Computed values

PBE0 run on thortveitite-type In2Ge2O7, Ir_In defect, site fraction 1/6 (remark: doubtful) finished: theoretical largest energy gap near the Fermi level = 2.631 eV; vs experiment: undoped In2Ge2O7 (C2/m): band gap 4.43 eV